{"formula": "irarsite (IrAsS)", "sg": "P213", "xc": "r²SCAN+rVV10", "heat of formation [eV per atom]": -0.71}
{"formula": "CsRbSe", "sg": "F-43m", "xc": "r²SCAN+rVV10", "net magnetic moment μ [μB per atom]": 0.00}